Computed values

With r2SCAN, we obtain for BiSn₂Cd₂As₃ in No. 5 a volume of 30.5 Å³/atom.

In experiments on HfSi (FeB type, Pnma), the density is 10.27 g/cm³. With r2SCAN, we obtain for hafnium monosilicide in No. 63 a density of 10.19 g/cm³, a mean distance to the nearest neighbour of 2.555 Å, a lattice constant a of 3.695 Å, a lattice constant b of 9.789 Å, a lattice constant c of 3.722 Å and a mean distance from the Hf site to its 7 nearest neighbours of 2.751 Å.